a-InGaZnO$_{4}$ (cooling rate 270 K/ps), O atom (bonded to 1 In, 1 Ga and 1 Zn; 3.22 Å from the defect) at an O vacancy holding one H (charge +1; as H on metal; the missing O was bonded to 2 In and 1 Zn; nearest metals Zn at 1.9 Å, In at 2.1 Å, In at 2.3 Å, Ga at 3.2 Å and Ga at 3.3 Å)
functional: r2SCAN
remark: not checked against measurements; a learned potential made the glass; without the cell's charged background, about 0.2 eV higher per unit of positive charge; with the core hole its sign may differ
initial-state O 1s binding-energy shift (relative to its element's mean in the defect-free film): -0.29 eV
initial-state O 1s binding-energy shift (relative to the same atom without the defect): 0.08 eV